Computed values

When a bromine interstitial defect in Sc3ZrN3 [I-43m] is calculated with r2SCAN, the difference in total cell magnetic moment (with minus without one interstitial Br atom) is 0.00 Bohr magnetons.
When a bromine interstitial defect in Hf3C2O [C2/m] is calculated with r2SCAN, the difference in total cell magnetic moment (with minus without one interstitial Br atom) is 0.00 Bohr magnetons.
When a bromine interstitial defect in ZrNb5C6 [C2/m] is calculated with r2SCAN, the difference in total cell magnetic moment (with minus without one interstitial Br atom) is 0.00 Bohr magnetons.